NiCuAl(103) surface (P4mm), spin polarization neglected
functional: r2SCAN meta-GGA
specific surface energy: 1.8 J/m²

Ti<sub>4</sub>MoTe<sub>4</sub> (I4/m)
functional: r²SCAN+rVV10
remark: only rough, in a semimetal
E<sub>p</sub>,mid/E<sub>p</sub>,max of the three principal plasma energies: 0.89

CdSc2S4 (Fd-3m)
functional: r2SCAN meta-GGA
density: 3.51 g/cm^3
energy relative to competing phases: -21 meV atom⁻¹
cohesive energy (E<sub>coh</sub>): 4.81 eV per atom

BiSb<sub>3</sub>Te<sub>6</sub> (R3m), temperature: 600, bands: hse06, carriers: electrons, doping: 19
functional: phonons at Γ and the response to a field (r²SCAN+rVV10)
DC dielectric constant specified in the AMSET settings: 129.8
effective polar optical phonon energy: 17 meV

LuZnGaO<sub>4</sub> (R3m)
functional: strained cells' levels (r²SCAN, without spin-orbit coupling)
hole deformation potential: 1.5 eV

CdSb2S4 (C2/m), (101) surface
functional: r2SCAN meta-GGA
specific surface energy: 0.2 J/m²

Hf<sub>3</sub>SnO<sub>8</sub> (P2)
functional: r²SCANh, of the electrons alone, at long wavelengths
refractive index anisotropy (Δn): 0.065
index of refraction (n): 2.031

MnFe<sub>4</sub>Ge<sub>3</sub> (Pm)
functional: r²SCAN+DMFT at 600 K with a fixed double counting, paramagnetic, from the conductivity under 0.5 eV
plasma energy ħω_p from σ<sub>1</sub>(ω) below 0.5 eV in dynamical mean-field theory: 3.36 eV

δ1-LiZnPO<sub>4</sub>
functional: r2SCAN meta-GGA
ε<sub>elec</sub> from r2SCAN: 2.58

Ca4GdSe5 (I4/m)
functional: r2SCAN meta-GGA
maximum local moment m<sub>max</sub>: 7.10 Bohr magnetons
magnetization: 0.00 T
modulus of the electron spin polarization P(E<sub>F</sub>): 0.00 %
FM stabilisation energy against the most favourable competing order: -13 meV per magnetic atom

L21 Ni<sub>2</sub>MnSb(331) surface
functional: r2SCAN meta-GGA
work function φ: 4.6 eV

Ti6ON2 (P-31m)
functional: r2SCAN meta-GGA
K<sub>0</sub>: 203 GPa

Ho2Re2C3 (C2/m)
functional: DFT (PBEsol)
mean atomic volume: 14 Å³/atom

Ti<sub>2</sub>NbSn(130) surface (Cmcm)
functional: r2SCAN meta-GGA
work function φ: 4.0 eV

YInTe<sub>2</sub> (R-3m)
functional: r2SCAN meta-GGA
net magnetic moment μ: 0.0 μ_B/atom

BaTiNb4O13 (Cmcm)
functional: r²SCANh
net magnetic moment μ: 0.0 μ_B/atom

CsBeSbSe3 (Cmc21)
functional: HSE06 hybrid DFT
calculated E<sub>g</sub>: 1.2 eV

α-NaAlO<sub>2</sub> (R-3m)
functional: r2SCAN meta-GGA
density: 3.62 g/cm^3
energy relative to competing phases: 29 meV atom⁻¹
cohesive energy (E<sub>coh</sub>): 5.37 eV per atom
measured: density 3.61 g/cm³ (α-NaFeO2 type, high-pressure form, synthesised at 110 kbar and 900 C)

SrMg<sub>2</sub>Zn<sub>3</sub> (Cmmm)
functional: r2SCAN meta-GGA
net magnetic moment μ: 0.0 μ_B/atom

CsNbCl6 (C2/c)
functional: r²SCAN+rVV10
density: 3.24 g/cm^3
energy relative to competing phases: -55 meV atom⁻¹
cohesive energy (E<sub>coh</sub>): 3.79 eV per atom

PbHfS<sub>3</sub> (Pnma)
functional: HSE06+D3
calculated E<sub>g</sub>: 1.8 eV

orthorhombic InS (Pnnm)
functional: a thermal average over PBEsol's bands (fitted to HSE06's)
hole transport effective mass m*<sub>σ</sub> from HSE06 bands: 0.434 m_e

KAsTeO6 (P312)
functional: HSE06 hybrid DFT
formation energy: -1.3 eV per atom

SrPtSn (Pnma)
functional: G₀W₀@r²SCAN
excited-electron lifetime at 2 eV from one-shot GW: 9.2 fs
mean free path for inelastic scattering of 2 eV electrons at the G0W0 level: 3.0 nm
mean free path for inelastic scattering of 5 eV electrons at the G0W0 level: 0.8 nm
hot-hole lifetime at 2 eV (G0W0): 5.2 fs
hot-hole inelastic mean free path λ<sub>h</sub> at 2 eV from one-shot GW: 1.7 nm